First-principles data

Crystal; Case; Functional; Remark; O 1s binding energy shift without final-state effects, relative to the O average in the defect-free film [eV]; Change in the atom's initial-state O 1s binding energy on introducing the defect [eV]
amorphous phase of InGaZnO4 (3 K/ps quench); "O atom (bonded to 1 In, 1 Ga and 2 Zn; 3.51 Å from the defect) at an O vacancy (charge 0; the missing O was bonded to 2 Ga and 2 Zn; nearest metals Ga at 1.5 Å, Zn at 1.8 Å, Zn at 1.9 Å, Ga at 2.4 Å and Zn at 3.5 Å)"; DFT-r2SCAN; "not checked against measurements; a learned potential made the glass; with the core hole its sign may differ"; 0.08; -0.20